Computed values

Crystal, Method, Remark, Result
hexagonal WSe2(0001) contacted by rhombohedral Bi3Se4(0001), r2SCAN+rVV10 with HSE06 band edges, this method failed a lab check: a barrier's change between two metals on one substrate, n-type barrier height 1.05 eV; p-type barrier height 0.37 eV
Pd(001)/C(110) (diamond structure), r2SCAN+rVV10 with HSE06 band edges, -, n-type barrier height 3.91 eV